one Mo atom on free-standing pristine monolayer 1H-WSe2, at 6% biaxial tension was studied in HSE06+rVV10 on r2SCAN+rVV10 geometries (remark: not checked against measurements; may not be converged), where its penetration barrier through the sheet from the most stable site equals 3.68 eV.

Within HSE06+rVV10 on r2SCAN+rVV10 geometries, Rh adatom on free-standing 1H-MoS2 monolayer with a Mo monovacancy (remark: not checked against measurements; assumes that the spin changes freely; leaving the opening costs more) is found to have a penetration barrier through the sheet from the most stable site of 4.07 eV.

Within HSE06+rVV10 on r2SCAN+rVV10 geometries, single W atom on freestanding 1T-PtS2 monolayer with two S vacancies at nearest sites on opposite faces (remark: not checked against measurements; the empty opening is metastable; a lower state that displaces an atom of the sheet isn't counted) is found to have a penetration barrier through the sheet from the most stable site of 0.43 eV.

Within RPBE on r2SCAN+rVV10 geometries, Y adatom on freestanding O-doped divacancy graphene with 4 O atoms substituted at the vacancy edge (remark: not checked against measurements; leaving the opening costs more) is found to have a penetration barrier through the sheet from the most stable site of 1.91 eV.

one Y atom on free-standing pristine monolayer 1H-MoTe2 was studied in r2SCAN+rVV10 (remark: not checked against measurements; assumes that the spin changes freely), where its penetration barrier through the sheet from the most stable site equals 2.13 eV.

lone aluminum atom on a free-standing one-layer 1H-MoS2 membrane with a small pore of two neighbouring missing S columns was studied in r2SCAN+rVV10 (remark: not checked against measurements; leaving the opening costs more), where its penetration barrier through the sheet from the most stable site equals 1.25 eV.

one Zr atom on free-standing graphene with a divacancy whose 4 rim atoms are each terminated by one H was studied in rev-vdW-DF2 on r2SCAN+rVV10 geometries (remark: not checked against measurements; leaving the opening costs more; a lower state that displaces an atom of the sheet isn't counted), where its penetration barrier through the sheet from the most stable site equals 1.47 eV.

one Mo atom on substrate-free monolayer 1H-TaS2 with an isolated O_S point defect in the top S sublayer was studied in RPBE on rev-vdW-DF2 geometries (remark: not checked against measurements), where its penetration barrier through the sheet from the most stable site equals 2.79 eV.

Within rev-vdW-DF2 on r2SCAN+rVV10 geometries, one W atom on free-standing monolayer 1T-TiS2 with two S vacancies, one in each face and as close as they can be (remark: not checked against measurements; the empty opening is metastable; assumes that the spin changes freely; a lower state that displaces an atom of the sheet isn't counted) is found to have a penetration barrier through the sheet from the most stable site of 1.58 eV.

one Ag atom on free-standing graphene with a trivacancy was studied in r2SCAN+rVV10 (remark: not checked against measurements; leaving the opening costs more), where its penetration barrier through the sheet from the most stable site equals 1.21 eV.

Within rev-vdW-DF2 on r2SCAN+rVV10 geometries, one Sn atom on a substrate-free InSe single layer with an isolated Se vacancy in the uppermost Se plane (remark: not checked against measurements; assumes that the spin changes freely) is found to have a penetration barrier through the sheet from the most stable site of 1.98 eV.

one Hf atom on free-standing graphene with a divacancy whose 4 rim atoms each carry one H was studied in r2SCAN+rVV10 (remark: not checked against measurements; leaving the opening costs more; a lower state that displaces an atom of the sheet isn't counted), where its penetration barrier through the sheet from the most stable site equals 1.42 eV.